First-principles data

Within r²SCAN+rVV10, an F atom (bonded to Ir of the surface) of adsorbed atomic F on adsorbate-free Ir(111) (coverage 0.98 × 10¹⁴ cm⁻²) is found to have an adsorbate–substrate bond distance d(F–Ir) of 1.94 Å and a vertical position with respect to the top non-H surface atom prior to adsorption of 2.0 Å.